DFT results

| crystal | symmetry | system | functional | remark | axial ¹⁸¹Ta hyperfine coupling b (A∥ = a + 2b) [MHz] |
|---|---|---|---|---|---|
| o-HfO2 | Pca2_1, orthorhombic | Mg–Ta defect pair (Mg_Hf–Ta_Hf), charge -2, spin 1/2, about C1 symmetry, nucleus: Ta with 7 O at 1.94 to 2.40 Å, part of the defect and with the most spin | r2SCAN on HSE06 geometries | transition-metal guests' couplings missed their lab check; the electron may be partly the host's own; the orbital term is left out, and may be large; the isotropic part lacks core polarization; in a test radical the isotropic part was over 25% off the all-electron value | -59.0 |